crystal; space group; system; theory; remark; result
zinc-blende InP; F-43m; N on P's site next to Si on In's site, charge +1, atom: P with 1 Si at 2.34 Å and 3 In at 2.61 to 2.66 Å, 2.3 Å from the defect; r2SCAN ΔSCF; "such values missed their lab check, which had only other elements; one k-point can split like atoms by about 0.3 eV"; "binding-energy shift of the P 2p photoemission peak from its position in the defect-free material 0.58 eV; P 2p initial-state CLS vs. defect-free bulk 0.58 eV; final-state term of the P 2p CLS (referenced to the defect-free bulk) 0.00 eV"
gas-phase dissociative electron attachment e⁻ + CrO2(OH)(OiPr) → CrO2(OH) + OiPr⁻; -; -; ωB97M-V//ωB97X-D3(BJ); "not checked against measurements; the double hybrid and the other functionals disagree"; thermodynamic threshold energy at 0 K 1.15 eV
RuTi; Pm3̄m, cubic; N at an interstitial site, p(NH₃) = p(H₂) = 1 bar, assuming no compound formation; RPBE on rescaled r2SCAN geometries; not checked against measurements; "log10 of the nitrogen solubility (atoms per host atom) at 100 °C -8.1; log10 of the nitrogen solubility (atoms per host atom) at 400 °C -3.8"
tetragonal (P42/nmc) Hf0.5Zr0.5O2 with Ga on 3.12% of the cation sites and F on 1.56% of the anion sites; -; stress-free, one quasi-random Zr16Hf15GaO63F cell; r2SCAN+rVV10; "this method missed its lab check; functionals disagree widely"; "tr(ε^S)/3 (static, relative) 57.3; lowest principal static κ at fixed strain 17.8; intermediate principal value of the clamped static dielectric tensor 72.8; ε_max^S (static, largest principal value) 81.3"
gaseous Cu(acac)(C2Me2); -; name: (acetylacetonato)(2-butyne)copper; r2SCAN-D4//ωB97X-D3(BJ); not checked against measurements; vertical IP 7.43 eV
β-Si3N4(0001) with 6.0 NH2 and 6.0 NH per nm²; -; "band of the bend of NH bonded to two B and Si (the higher in wavenumber of 2 such; one mode per cell) at the reacting site after the step N-H* + B2H6 → N-B2H5* + H2, 1.5 nm² cell"; rev-vdW-DF2; "such values missed their lab check in r2SCAN+rVV10; the product may have lower forms"; band position (harmonic approximation) 1332 1/cm
a-InGaZnO (In:Ga:Zn = 2:1:2); -; "H atom (neighbours In at 1.85 Å (which has 4 O), In at 2.00 Å (5 O); nearest O at 2.48 and 2.65 Å) at an O vacancy holding two H (charge 0; as two H on metals; the missing O was bonded to 1 In, 1 Ga and 1 Zn; nearest metals Ga at 1.7 Å, Zn at 2.1 Å, In at 2.2 Å, Zn at 3.4 Å and Ga at 3.5 Å)"; DFT-r2SCAN; "such values missed their lab check, which had only other elements; a learned potential made the glass"; "C_Q(²H) 0.060 MHz; electric field gradient asymmetry parameter 0.14"
reaction Al(iPr-amd)(CH3)2* → Al(CH3)2* + iPr-amd* on Co(0001); -; iPr-amd: N,N'-diisopropylacetamidinate; RPBE//rev-vdW-DF2; "the barrier may be far too high, as the path may not begin at the reactant's lowest pose; only an estimate, as no saddle converged; the reactant is unbound in this method, so this means little"; Ea from the adsorbed reactant 2.88 eV
amorphous Ga-Zn oxide (Ga:Zn = 5:1); -; "Zn atom (bonded to 4 O; 3.35 Å from the defect) at an O vacancy holding one H (charge -1; as H on metal; the missing O was bonded to 3 Ga; nearest metals Ga at 1.5 Å, Ga at 1.5 Å, Ga at 1.8 Å, Ga at 3.3 Å and Ga at 3.5 Å)"; DFT-r2SCAN; "not checked against measurements; a learned potential made the glass; metals trap two of the electrons; without the cell's charged background, about 0.2 eV higher per unit of positive charge; with the core hole its sign may differ"; "initial-state Zn 1s binding energy relative to the average for zinc in the defect-free film 0.33 eV; initial-state contribution to the Zn 1s binding energy shift, referenced to the same atom with no defect present -0.02 eV"
otherwise H-covered Si(110); -; "reaction AsH2* + H* → AsH* + H2(g) (elimination from an adsorbed fragment; the group's H leaves with the other site's H) at two bonded surface atoms (Ge-AsH2 and Ge-H), 1.25 nm² cell"; transition-state theory on HSE06-D3(BJ)//r2SCAN+rVV10; not checked against measurements; "common logarithm of the barrier-crossing rate coefficient in s⁻¹ at 400 °C 0.4; common logarithm of the barrier-crossing rate coefficient in s⁻¹ at 600 °C 3.5; common logarithm of the barrier-crossing rate coefficient in s⁻¹ at 800 °C 5.5; common logarithm of the barrier-crossing rate coefficient in s⁻¹ at 1000 °C 6.9"
gaseous Mo(CH2CHCHCH2)2; -; -; ωB97X-D3(BJ); -; molecular dipole moment 1.31 D
Si on C's site near the interface of SiO2 on the polar faces of 4H-SiC (model 3); -; 3.8 Å into the 4H-SiC from interface 1, the Si face, (0001), of 4H-SiC against SiO2, at a site bonded to 4 Si; DFT-HSE06; "one site in one model; shallow levels aren't counted"; "stable charge state at the VBM of 4H-SiC 1 e; lowest-formation-energy charge state at the 4H-SiC conduction band minimum 0.00 e"
the reaction Ru(CH2CHCH2)2(cod)* → Ru(cyclo[CCH2CH2CHCHCH2CH2CH])(CH2CHCH2)2* + H* on Ru(0001) precovered with 10.1 H per nm²; -; 1.59 nm² cell, cod: 1,5-cyclooctadiene; optB88-vdW//rev-vdW-DF2; "the same calculation in rev-vdW-DF2 missed its lab check on clean surfaces' barriers; the search may have missed a lower arrangement of the layer; any barrier to entering the layer is left out"; transition-state energy referenced to the vapour-phase reactant 0.02 eV
initially clean Al(111) with 14.5 Cl atoms added per nm²; -; recoil ejection of AlCl from the surface, kick along the outward normal to the group fragment of 1 Al and 1 Cl as a whole with ligands that it shared with its neighbours, which has 8 Al-Al and 1 Cl-Al bonds to the surface and whose Al lies 5.68 Å below the highest atom, 0.83 nm² cell at 0 K, one trajectory after a recoil of 11.31 eV; r2SCAN molecular dynamics; -; "potential energy gain after 114.27 fs 7.43 eV; potential energy gain after 183.5 fs 5.84 eV; potential energy gain after 231.84 fs 6.57 eV; potential energy gain after 266.79 fs 6.54 eV; potential energy gain after 305.74 fs 7.20 eV; potential energy gain after 344.7 fs 7.30 eV"
In3AlAs4; P-43m; Ag on In's site, an ordered alloy; r2SCAN+rVV10; this charge state isn't settled; Q_Bader(Ag), q = 0 0.13 e
FeAl; Pm3̄m, cubic; stretched along [110], otherwise unconstrained; DFT-r2SCAN; "a lower, probably false magnetic state was set aside; run without spin, though a magnetic state lies lower at the highest stress; past the first instability in r2SCAN"; "E_strain at tensile strain ε = 7.5% 56.3 meV/atom; E_strain at tensile strain ε = 10% 96.1 meV/atom; E_strain at tensile strain ε = 12.5% 144.3 meV/atom; E_strain at tensile strain ε = 15% 199.4 meV/atom; E_strain at tensile strain ε = 17.5% 260.1 meV/atom; E_strain at tensile strain ε = 20% 324.8 meV/atom"
gas-phase dissociative ionization e⁻ + ZrCp(NMe2) → ZrCp + NMe2⁺ (rearranged) + 2 e⁻; -; -; B2GP-PLYP-D3(BJ)//ωB97X-D3(BJ); "not checked against measurements; a ground state's spin is unsure"; thermodynamic threshold energy at 0 K 9.75 eV
NbSi₂; P6₂22, hexagonal; migration of the Mn interstitial; RPBE on r2SCAN geometries; not checked against measurements; "migration energy along [001] 1.86 eV; Em (3D) 2.15 eV; highest saddle-point energy along the Mn diffusion path relative to bulk Mn 3.70 eV"
hexagonal La₂O₃; -; Bi replacing La, total magnetic moment 1 μB for q = -1 and 0 μB for q = -2; DD-r2SCAN + one-dimensional multiphonon theory with HSE06 coupling; "one charge is never the lowest (negative U); the same atoms are lower as another defect; depends on where the coupling is taken; such values missed their lab check badly, and real capture can be far faster"; electron capture cross section by direct multiphonon emission at room temperature for the defect in charge state -1 2.3e-17 cm²
a-SiO₂ with a free-OH surface coverage of 1.4 groups/nm²; -; "etch step (*O)SiF3 + HCl(g) → *OH + SiClF3(g) (HCl breaking the last Si-O back bond; once the site has reacted with 2 HF), initial d(Si-F) = 1.56, 1.57, 1.58 Å and d(Si-O) = 1.59 Å at the reacting Si, 1.59 Å bond broken, cell area 1.45 nm²"; r2SCAN+rVV10; "one patch of a glass that a learned potential made; one site of one small amorphous model; the surface is metastable, as it has a lower form"; "E_HOMO − E_vac of the slab before reaction -7.97 eV; vacuum-aligned LUMO level of the starting slab -2.32 eV; difference in outward supercell dipole between the transition state and the starting surface (TS minus surface) -0.24 e Å"
α-Ga₂O₃ (R-3c) doped with Ta on 6.25% of the Ga sites (2.6×10²¹ cm⁻³); -; periodic dopants in charge state q = 0, undoped lattice parameters from r2SCAN, w/o SOC; DFT-r2SCAN; "not checked against measurements; dopant states pin the Fermi level, so the carrier count is an estimate"; "mean energy of the lowest majority-spin Ta d level in the conduction band above the valence band edge 4.66 eV; bottom of the lowest Ta d level in the majority-spin channel of the conduction band, relative to the valence band maximum 4.60 eV; top of the lowest Ta d level for majority spin inside the conduction band, VBM-referenced 4.74 eV; filling fraction of the lowest majority-spin Ta d level resonant with the conduction band 84 %; share on Ta of the lowest majority-spin Ta d level in the conduction band 76 %"
BPSG (Si₂₈B₆P₄O₇₅ model, Si:B:P = 14:3:2); -; reaction Si-O + CH3OH → Si-OCH3 + H-O of one molecule with one Si-O bond, r(Si–O) = 1.63 Å, θ(Si–O–P) = 151°, one bond selected for low ETS, attacked Si CN = 4 (O), leaving O CN = 1 (P) + 1 (Si); r2SCAN+rVV10; "the glass is a bond-switching model; rough, as the saddle's unstable mode wasn't resolved"; ZPE of the transition state minus that of the free gas and the empty glass 0.04 eV
MoOCl₄* → MoOCl₃* + Cl* on Mo(321) precovered with 7.2 CO/nm²; -; supercell area of 1.11 nm²; optB88-vdW//rev-vdW-DF2; "the same calculation in rev-vdW-DF2 missed its lab check on clean surfaces' barriers; the layer rearranges into a higher form than its reference, and a lower one may exist"; coverage-induced shift of the transition-state energy from its clean-surface value, both relative to the gas phase 2.46 eV
CuGaP₂Se₆ monolayer, CuInP₂S₆ structure type; -; polar-start relaxation, P pointing up; DFT (LDA); "not checked against measurements; another form is lower than the polar one"; "VBM energy with the top-side vacuum level set to zero -5.488 eV; CBM energy referenced to the top-surface vacuum level -4.581 eV"
ZnEt2 adsorbed on AlN(0001), with three F for every four top Al atoms; -; intact molecule, surface coverage 1.00 nm^-2; HSE06-D3//r2SCAN+rVV10; "not checked against measurements; the slab has an unscreened polarization field; at best metastable, as a reacted form is lower in r2SCAN+rVV10; a bond of the surface opens"; adsorption energy, negative when adsorption is favourable -2.65 eV
AlN (space group P6_3mc) doped with 6.7×10²⁰ cm⁻³ of Ge replacing 1.39% of the Al atoms; -; periodic dopants in charge state q = 0, undoped lattice parameters from r2SCAN, w/o SOC; LAK on r2SCAN geometries; not checked against measurements; "net magnetisation per impurity atom 1 μB; on-site magnetic moment of germanium 0.29 μB; magnetic moment on the atoms neighboring Ge 0.45 μB"
gaseous CH; -; name: methylidyne; G0W0@ωB97X-D3(BJ)//ωB97X-D3(BJ); not checked against measurements; "binding energy of occupied level 1 counted down from the HOMO, degenerate levels counted once 10.7 eV; binding energy of occupied level 2 counted down from the HOMO, degenerate levels counted once 11.9 eV; binding energy of occupied level 3 counted down from the HOMO, degenerate levels counted once 12.7 eV; binding energy of occupied level 4 counted down from the HOMO, degenerate levels counted once 20.9 eV; binding energy of occupied level 5 counted down from the HOMO, degenerate levels counted once 22.5 eV"
zinc-blende GaP; F-43m; O on P's site next to O on P's site, charge +2, C2v symmetry, atom: one of the defect's two O, with 3 Ga as neighbours; DFT-r2SCAN; -; "ωE (stiffest axis, all other atoms clamped) 419 1/cm; middle principal Einstein frequency of the atom with the rest of the lattice held fixed 394 1/cm; single-atom vibrational frequency in the softest direction with all other atoms frozen 270 1/cm"
gas-phase dissociation MgCp2(NH3) → MgCp(NH3) + Cp; -; -; r2SCAN-D4//ωB97X-D3(BJ); not checked against measurements; bond cleavage energy at 0 K 3.23 eV
reaction Pt(CH3)2(CO)2* → Pt(CH3)2(CO)* + CO* on Si-terminated PtSi(011) (axes b < a < c) precovered with 3.8 CH3 per nm²; -; supercell area of 1.58 nm²; RPBE//rev-vdW-DF2; -; "transition-state energy referenced to the vapour-phase reactant 0.24 eV; coverage-induced shift of the transition-state energy from its clean-surface value, both relative to the gas phase -0.18 eV"
gas-phase abstraction Rh(EtCp)(chd) + OH → Rh(cyclo[CH2CHCHCHCHCH])(EtCp) + H2O; -; chd: 1,3-cyclohexadiene; PBE0-D3(BJ)//ωB97X-D3(BJ); the same calculation in ωB97M-V missed its lab check on transition metals' reaction enthalpies; ΔH_rxn at 298 K -143.9 kJ mol⁻¹
polar orthorhombic (Pca21) HfO2 with Ce on 12.5% of the cation sites; -; clamped to the polar phase's (001) plane at 0% biaxial strain, in its own lowest orientation, one quasi-random Hf28Ce4O64 cell; DFT-r2SCAN; not checked against measurements; total energy relative to the ferroelectric orthorhombic (Pca2_1) film 0.0 meV per formula unit